Calculated properties

Within r2SCAN, the (20-1) face of Er3FeSi3 (space group C2/m) (outermost layer Er, subsurface Er2Si) is found to have a mean in-plane tensile surface stress of 1.0 N/m.